Zn6SeTe5 (P3m1), -2% uniaxial strain along [1-100] by GGA-PBE -> calculated VBM–CBM gap 0.70 eV
TaPtSe4 (P2/m) by rVV10 -> calculated VBM–CBM gap 0.00 eV
ordered MgS0.5Se0.5 (R-3m), +2.4% biaxial strain in the (11-20) plane, other dimensions held by HSE06@PBE -> calculated VBM–CBM gap 2.72 eV
ordered SrHf0.5Zr0.5O3 (P4/mmm) by HSE06@PBE -> calculated VBM–CBM gap 5.36 eV